Relaxed structures from a DFT study of Be on In's site next to a vacancy of P in InP (F-43m)

They can include metastable forms, forms that only their symmetry keeps from distorting, and reference structures, such as a clean host or a free molecule. Many lattices were held, and may come from another functional. Learned potentials proposed many of the starting structures, and made any amorphous part.

A supercell with the defect (1 Be, 107 In and 107 P atoms, charge +2), relaxed in r2SCAN:
215
Lattice="0 0 17.7201 0 17.7203 0 -17.7203 0 0" pbc="T T T"
In -3.019 2.946 0.005
In -8.852 2.953 0.001
In -11.775 5.934 0.006
In -5.923 5.913 -0.001
In -17.714 5.974 0.007
In -8.858 8.868 -0.001
In -2.96 8.878 0
In -11.814 11.826 0.005
In -5.918 11.812 -0.001
In 0.002 11.809 0.002
In -2.981 14.726 0.007
In -8.874 14.765 0.005
In -14.727 14.797 0.13
In -11.842 17.686 0.13
P -1.509 4.463 1.429
P -10.31 1.47 1.487
P -4.465 1.474 1.478
P -13.254 4.436 1.537
P -7.387 4.431 1.48
P -16.241 7.419 1.479
P -10.324 7.393 1.496
P -4.453 7.406 1.464
P -13.28 10.338 1.48
P -7.396 10.348 1.484
P -1.476 10.34 1.479
P -16.234 13.265 1.486
P -10.36 13.312 1.489
P -4.439 13.275 1.494
P -7.385 16.235 1.478
P -1.483 16.207 1.536
P -13.431 16.387 1.672
In -2.997 0.011 2.943
In -14.777 5.953 2.943
In -11.841 2.827 2.994
In -5.928 2.96 2.97
In -8.879 5.879 2.967
In -3 5.955 2.961
In -11.812 8.867 2.965
In -5.923 8.875 2.968
In -0.006 8.881 2.97
In -14.75 11.802 2.97
In -8.875 11.829 2.962
In -2.924 11.833 2.965
In -17.591 14.798 2.993
In -11.844 14.795 2.956
In -5.912 14.765 2.959
In -8.85 17.702 2.971
In -0.313 3.269 3.271
Be -14.397 17.351 3.323
P -13.432 1.281 4.289
P -16.048 16.387 4.289
P -7.385 1.472 4.441
P -10.379 4.385 4.417
P -4.423 4.423 4.431
P -13.285 7.378 4.435
P -7.392 7.368 4.428
P -1.469 7.376 4.432
P -16.24 10.338 4.44
P -10.333 10.335 4.437
P -4.417 10.347 4.427
P -13.283 13.288 4.437
P -7.381 13.288 4.435
P -1.43 13.335 4.416
P -10.335 16.234 4.438
P -4.425 16.238 4.434
P -1.482 1.419 4.467
P -16.183 4.436 4.466
In -14.726 2.827 5.879
In -8.871 2.949 5.907
In -2.985 2.947 5.948
In -17.714 5.934 5.945
In -11.811 5.889 5.909
In -5.91 5.905 5.91
In -14.756 8.867 5.908
In -8.859 8.853 5.91
In -2.955 8.864 5.91
In -17.715 11.826 5.906
In -11.807 11.814 5.914
In -5.903 11.813 5.91
In -14.764 14.795 5.877
In -8.86 14.758 5.914
In -2.932 14.77 5.909
In -17.591 17.686 5.878
In -11.839 17.717 5.881
In -5.912 17.71 5.909
P -13.303 4.385 7.341
P -1.429 16.259 7.34
P -16.234 1.47 7.41
P -10.357 1.467 7.363
P -4.441 1.458 7.399
P -7.39 4.425 7.377
P -1.472 4.425 7.382
P -16.225 7.393 7.397
P -10.341 7.373 7.379
P -4.432 7.383 7.378
P -13.283 10.335 7.387
P -7.381 10.334 7.383
P -1.473 10.343 7.378
P -16.232 13.312 7.361
P -10.33 13.282 7.39
P -4.419 13.296 7.376
P -13.282 16.235 7.385
P -7.381 16.237 7.387
In -11.813 2.949 8.849
In -14.754 5.878 8.841
In -14.759 11.829 8.845
In -17.715 14.765 8.846
In -8.874 17.713 8.847
In -2.927 17.706 8.84
In -5.918 2.955 8.861
In 0 2.953 8.868
In -8.862 5.903 8.859
In -2.96 5.909 8.855
In -11.811 8.853 8.862
In -5.906 8.86 8.861
In -0.001 8.868 8.862
In -8.854 11.809 8.866
In -2.954 11.818 8.859
In -11.806 14.758 8.86
In -5.9 14.761 8.862
In -14.75 17.702 8.87
P -13.28 1.472 10.336
P -7.395 1.47 10.325
P -1.478 1.473 10.333
P -16.241 4.431 10.333
P -10.343 4.425 10.33
P -4.435 4.432 10.331
P -13.293 7.368 10.328
P -7.386 7.382 10.335
P -1.482 7.387 10.331
P -16.237 10.348 10.324
P -10.338 10.334 10.339
P -4.43 10.34 10.334
P -13.285 13.288 10.339
P -7.38 13.291 10.34
P -1.471 13.297 10.329
P -16.242 16.235 10.336
P -10.333 16.237 10.339
P -4.416 16.246 10.328
In -14.75 2.96 11.792
In -8.859 2.955 11.802
In -2.958 2.953 11.798
In -11.811 5.905 11.81
In -5.91 5.91 11.81
In -0.001 5.913 11.797
In -14.753 8.875 11.797
In -8.859 8.861 11.814
In -2.959 8.865 11.812
In -11.81 11.813 11.817
In -5.907 11.812 11.813
In -0.001 11.812 11.802
In -14.761 14.765 11.808
In -8.858 14.761 11.821
In -2.954 14.761 11.809
In -11.812 17.71 11.808
In -5.922 17.708 11.798
In -0.01 17.703 11.795
P -16.242 1.475 13.256
P -10.322 1.458 13.279
P -4.452 1.489 13.269
P -13.289 4.423 13.298
P -7.389 4.432 13.285
P -1.485 4.438 13.278
P -16.256 7.406 13.267
P -10.342 7.383 13.288
P -4.432 7.384 13.288
P -13.293 10.347 13.304
P -7.386 10.34 13.291
P -1.479 10.344 13.285
P -16.226 13.275 13.281
P -10.345 13.296 13.301
P -4.431 13.293 13.29
P -13.286 16.238 13.295
P -7.392 16.246 13.304
P -1.47 16.239 13.298
In -14.777 0.01 14.723
In -17.716 2.946 14.701
In -11.772 2.947 14.736
In -14.759 5.955 14.72
In -17.713 14.726 14.74
In -3.002 17.709 14.718
In -5.923 2.953 14.762
In -8.865 5.909 14.76
In -2.958 5.912 14.763
In -11.811 8.864 14.765
In -5.909 8.865 14.761
In -0.001 8.878 14.761
In -14.755 11.832 14.796
In -8.861 11.818 14.767
In -2.957 11.815 14.763
In -11.812 14.77 14.788
In -5.912 14.761 14.766
In -8.88 17.706 14.793
P -13.253 1.419 16.238
P -7.387 1.473 16.242
P -1.512 1.522 16.208
P -10.338 4.425 16.248
P -4.442 4.438 16.235
P -16.291 4.463 16.212
P -7.389 7.387 16.238
P -1.484 7.397 16.236
P -16.242 10.34 16.244
P -10.342 10.343 16.247
P -4.436 10.344 16.241
P -7.391 13.297 16.249
P -1.472 13.289 16.248
P -16.185 16.207 16.238
P -4.422 16.239 16.25
P -13.288 7.376 16.251
P -13.305 13.335 16.29
P -10.38 16.259 16.291
In -14.449 3.269 17.407
In -0.319 17.399 17.401
In -14.751 8.881 17.714
In -5.926 17.703 17.711
